Computed values

DFT (PBEsol) run on NdRh2Pt3 (Cmmm) finished: magnetization M = 0.49 μ_B/atom